Computed values

crystal  symmetry  case  method  surface energy σ [J m-2]
Cr5Se6S2  C2/m  (20-1) surface  r²SCAN  0.5
trigonal Pd3P2S8  No. 164  (0001) face  r2SCAN+rVV10  0.2
YAlC  Cmcm  (150) surface  r²SCAN  1.4
rhombohedral Y6TeO12  No. 148  (0001) face  r²SCAN  1.0